When Pt on In's site in zinc-blende InP [F-43m] is calculated with r2SCAN+rVV10, the d_min(Pt–P), q = +1 is 2.31 Å, the magnitude of the Pt displacement from its lattice site for defect charge +1 is 0.14 Å, the d_min(Pt–P), q = 0 is 2.34 Å, the magnitude of the Pt displacement from its lattice site for defect charge 0 is 0.10 Å, the d_min(Pt–P), q = -2 is 2.33 Å and the magnitude of the Pt displacement from its lattice site for defect charge -2 is 0.02 Å.